Compound & Symmetry & System & Theory & Remark & Result \\
\hline
Ca3GdNP2 & Immm & - & MACE-MPA-0 (machine-learned potential) & - & volume per atom 23 Å³/atom \\
Nb3Pd2 & I4/mmm & - & rMS-RPBEl & - & volume per atom 16 Å³/atom \\
cubic PtLuLiGe & F$\bar{4}$3m & at the lattice parameters of LiLuNiGe & HSEsol & - & theoretical E$_g$ 1.6 eV \\
Zr4N2O5 & I4cm & +1% biaxial strain in the (110) plane & HSE06 & - & theoretical E$_g$ 3.6 eV \\
fluorite-type Sn$_2$Pt & - & ε$_{biax}$ = -1.5% in the (111) plane & HISS+SOC & - & theoretical E$_g$ 0.0 eV \\
tetragonal Al$_2$Pt$_4$MnMo & P4mm & - & PBEsol & doubtful: the average over energy may be far from the value at the Fermi level itself, and can even change the other way & N(E) within ~0.4 eV of E$_F$ 0.793 states/eV per atom \\
monoclinic Ni$_5$Pd$_4$CoFe & Cm & ε$_{biax}$ = +3% in the (001) plane, all other strains zero & EAM (force field) & - & energy difference ΔE with respect to the unstrained lattice 22.71 meV atom⁻¹; mean in-plane stress σ$_∥$ (positive = tensile) 9.056 GPa \\
tetragonal Pt$_3$RuSr$_2$Si$_4$ & P$\bar{4}$m2 & - & AM05 & - & theoretical E$_g$ 0.0 eV \\
tetragonal PdCo$_2$CrN & P4/mmm & +2.4% strain along [001], no Poisson relaxation & r2SCAN & doubtful: two programs disagree under PBEsol & shortest bond length from Cr to its first coordination sphere 2.015 Å; distance from Cr to its farthest first-shell neighbor 2.015 Å \\
cubic HfCd$_6$O$_8$ & Fm$\bar{3}$m & at a pressure of 2 GPa & HSE06 & - & unit cell dimension a 9.366 Å; ρ 7.931 g/cc; average nearest-neighbour interatomic distance 2.222 Å; mean Hf-site bond distance (CN = 6) 2.085 Å \\
WSn2S5Se & P3m1 & - & rev-vdW-DF2 & - & volume per atom 22 Å³/atom \\
CuZnO2 & P3m1 & -2% uniaxial strain along [1-100] & PBEsol & - & volume per atom 11 Å³/atom \\
monoclinic TaSrBr$_7$ & P2$_1$/m & - & r2SCAN & doubtful & electron effective mass m* 3.30 m0 \\
In2Al5GaTe4S4 & Cm & +2.4% biaxial strain in the (100) plane & rVV10 & - & energy difference ΔE with respect to the unstrained lattice 7.487 meV atom⁻¹; mean in-plane stress σ$_∥$ (positive = tensile) 1.730 GPa \\
monoclinic ordered La$_4$PTe$_2$Se$_{0.5}$S$_{0.5}$ & C2/m & - & PBEsol & - & N(E) within ~0.4 eV of E$_F$ 0.464 states/eV per atom; arithmetic mean of the Voigt and Reuss shear moduli 36.43 GPa; VRH-averaged elastic modulus E 93.07 GPa; ν (Hill average) 0.278; polycrystalline longitudinal elastic wave velocity v$_l$ 4.314 km s⁻¹; transverse sound velocity v$_t$ of the polycrystalline aggregate 2.394 km s⁻¹ \\
rhombohedral ordered PbS$_{0.5}$Se$_{0.25}$Te$_{0.25}$ & R3m & R3m configuration, 10% heteroatomic pairs & vdW-DF2 & doubtful: it includes the strain energy of another functional's geometry & E$_{form}$ -0.6 eV/atom \\